At the PBEsol on rescaled r2SCAN geometries level, cleavage on the (10-10) plane of Ti$_2$AlC (P6$_3$/mmc, No. 194) (MAX-phase structure, a corrugated cut whose sides interlock by 0.88 Å, with Al outermost on both sides) (remark: not checked against measurements; may be of another magnetic state) shows a Griffith work of fracture after relaxation in a 1×1 in-plane cell (both fracture surfaces together) of 4.42 J/m^2.
At the RPBE on rescaled r2SCAN geometries level, cleavage through a sheet of Ru on Mo sites in the (100) plane of Mo (Im-3m, No. 229) (ruthenium sheet concentration 2.52/nm², equivalent to 1 in every 4 primitive planar cells, neutral supercell, split at an interlayer distance of 1.58 Å) (remark: not checked against measurements; may be of another magnetic state) shows a relaxed work of separation W$_{sep}$ (both surfaces combined) of 5.48 J/m^2.
At the PBEsol on rescaled r2SCAN geometries level, cleavage through a sheet of Ru on Cu sites in the (111) plane of Cu (Fm-3m, No. 225) (ruthenium sheet concentration 18.09/nm², equivalent to 1 in each primitive planar cell, neutral supercell, split at an interlayer distance of 2.06 Å) (remark: not checked against measurements; may be of another magnetic state) shows a relaxed work of separation W$_{sep}$ (both surfaces combined) of 3.92 J/m^2.
According to PBEsol on rescaled r2SCAN geometries, cleavage through a sheet of Cd on Rh sites in the (111) plane of Rh (Fm-3m, No. 225) (cadmium sheet concentration 4.0/nm², equivalent to 1 in every 4 primitive planar cells, neutral supercell, split at an interlayer distance of 2.19 Å) (remark: not checked against measurements; may be of another magnetic state) has a relaxed work of separation W$_{sep}$ (both surfaces combined) of 4.09 J/m^2.
At the r2SCAN meta-GGA level, cleavage on the (001) plane of TiO$_2$ (P4$_2$/mnm, No. 136) (rutile-type, stepped cut in a 4.60 × 9.19 Å cell) (remark: not checked against measurements; may depend on the slab's thickness) shows an ideal work of separation to form two relaxed surfaces in the most favorable configuration found with r2SCAN of 2.98 J/m^2.
According to r2SCAN+rVV10 on r2SCAN geometries, cleavage through a sheet of Ta on Ru sites in the (0001) plane of Ru (P6$_3$/mmc, No. 194) (tantalum sheet concentration 3.95/nm², equivalent to 1 in every 4 primitive planar cells, neutral supercell, split at an interlayer distance of 2.13 Å) (remark: not checked against measurements) has a relaxed work of separation W$_{sep}$ (both surfaces combined) of 6.49 J/m^2.